First-principles data

ωB97X-D3(BJ) gives oxygen atom transfer between OsO4 and CO to give OsO3 and CO2 in the gas phase a Hirshfeld charge on the Os in the first product of 0.70 e, a C-O distance (new bond in the second product) of 1.16 Å, a C-O Mayer bond order (new bond in the second product) of 2.11 and a Hirshfeld charge on the C in the second product of 0.35 e.